Simulation summary

r²SCAN on HSE06 geometries run on A-La2O3, Y_{La}–Y_{La} complex, charge -1, spin 1/2, about C1 symmetry, nucleus: La with 7 O at 2.35 to 2.89 Å, with the most spin (remark: the defect's images may have set the spin's place; the isotropic part lacks core polarization) finished: ¹³⁹La Fermi contact hyperfine coupling = 0.43 MHz, ¹³⁹La dipolar hyperfine term A_dip (A∥ = A_iso + 2A_dip) = 5.51 MHz